Calculated properties

Calculations on a Zn atom (bonded to 5 O; 3.17 Å from the defect) at an O vacancy holding one H (charge -1; as H on metal; the missing O was bonded to 2 Ga and 1 Zn; nearest metals Zn at 1.6 Å, Ga at 1.8 Å, Ga at 1.9 Å, Zn at 3.2 Å and In at 3.3 Å) in amorphous InGaZnO₄ with HSE06 on r²SCAN geometries (remark: such values missed their lab check; a learned potential made the glass; it may ionize in a larger cell; metals trap two of the electrons, and in HSE06 such forms are almost never as stable as charge +1) yield a quadrupole coupling C_Q of ⁶⁷Zn of 22.6 MHz.